{"formula": "lithium nitride", "sg": "Pm-3m, No. 221", "case": "+3% uniaxial strain along [001], other dimensions held", "xc": "LDA", "calculated E_g^dir [eV]": 1.718}
{"formula": "ZrRuNiMg", "sg": "F-43m", "case": "on the lattice of ZrRuNiIn", "xc": "LDA", "remark": "doubtful", "highest spin moment of any atom [μB]": 0.000}
{"formula": "TaTiCN", "sg": "Pmm2, No. 25", "xc": "r2SCAN", "formation enthalpy [eV/atom]": -0.82}
{"formula": "Mg2Ni4AsP3", "sg": "Amm2, No. 38", "case": "+3.6% shear strain between [100] and [001]", "xc": "r2SCAN", "softest optical mode frequency at q = 0 (negative if unstable) [cm⁻¹]": 80.41}
{"formula": "MgZnS2", "sg": "I-42d", "xc": "HSE06", "calculated E_g^dir [eV]": 3.935}
{"formula": "Li2MgPbSe3S", "sg": "P1", "xc": "r2SCAN", "formation enthalpy [eV/atom]": -1.02}
{"formula": "AlGaN2", "sg": "Cm, No. 8", "xc": "PET-OMAD-S (machine-learned potential)", "volume per atom [Å³/atom]": 10.9}
{"formula": "Cu2CdGeSeTe3", "sg": "Cm, No. 8", "xc": "MACE-MPA-0 (machine-learned potential)", "softest optical mode frequency at q = 0 (negative if unstable) [cm⁻¹]": 45.54}
{"formula": "CdZnGeSe4", "sg": "I-4", "case": "-2.4% uniaxial strain along [100]", "xc": "PBEsol", "remark": "doubtful", "mean clamped-ion dielectric constant": 8.672, "direction-averaged n(0)": 2.945}
{"formula": "RbMg4PAs2", "sg": "P4/mmm, No. 123", "xc": "PBEsol", "remark": "without LO-TO splitting", "highest optical phonon frequency at Γ [cm⁻¹]": 319}
{"formula": "SrCo2Ge2", "sg": "I4/mmm, No. 139", "xc": "r2SCAN", "electrical resistivity at 300 K [micro-ohm cm]": 16.4}
{"formula": "GaAl3N2P2", "sg": "P3m1, No. 156", "case": "+1.5% biaxial strain in the (0001) plane", "xc": "r2SCAN", "E_strain [meV/atom]": 4.722, "⟨σ_∥⟩ (tension positive) [GPa]": 3.204}
{"formula": "CaLaCu", "sg": "Cmcm, No. 63", "xc": "r2SCAN", "density of states within about 0.2 eV of the Fermi energy [states/eV per atom]": 0.936}
{"formula": "TiNbVW", "sg": "F-43m, No. 216", "case": "at 1.5 GPa", "xc": "HSE06", "density of states within about 0.2 eV of the Fermi energy [states/eV per atom]": 1.282, "mean carrier speed at the Fermi energy [10⁵ m/s]": 4.653}
{"formula": "Ti5Co", "sg": "Cmmm, No. 65", "xc": "MACE-MPA-0 (machine-learned potential)", "formation enthalpy [eV/atom]": -0.13}
{"formula": "Cd6SeS3Te2", "sg": "C2, No. 5", "xc": "HSE06", "calculated E_g^dir [eV]": 1.394}